NaKRb$_2$S$_6$ [Cm] by DFT (PBEsol) → volume 26.3 Å³/atom
hexagonal GaP, (11$\bar{2}$0) surface, 7.7 Å slab by PW91 → conduction band minimum below the vacuum level 3.87 eV [experiment: GaP (F-43m): electron affinity 4 eV (300 K)]
ordered Ge$_{0.5}$Si$_{0.5}$O$_2$ [I4$_1$md], (110) surface, 8.6 Å slab by DFT (PBEsol) → VBM depth below vacuum 8.43 eV
ZnSiN$_2$ [R3m], Ge-for-Si substitution (GeSi), 1 out of 7 by PBEsol+U → theoretical max. energy gap near E$_F$ 0.560 eV, theoretical electronic gap between occupied and empty levels 0.560 eV
IrNiPt$_6$Si$_8$ [Cm] by revTPSS (remark: doubtful: it includes the strain energy of another functional's geometry) → energy relative to the composition-weighted average of Pt$_3$NiSi$_4$ and Pt$_3$IrSi$_4$ in their Cm forms 1.024 meV atom⁻¹
SnTiS$_2$Te$_2$ [P3m1], neutral Te-on-S antisite defect (TeS) (next to 3 Sn), supercell of 24 atoms by DFT (PBEsol) (remark: doubtful) → density of states within about 0.4 eV of the Fermi energy 0.442 states/eV per atom
MoW$_2$Ge$_2$Si$_4$ [Imm2], (010) surface, 14.7 Å slab by DFT (PBE) → density of states within about 0.2 eV of the Fermi energy 0.487 states/eV per atom
ilmenite SnCdO$_3$, (11$\bar{2}$0) surface, 8.2 Å slab by DFT (PBEsol) → conduction band minimum below the vacuum level 5.65 eV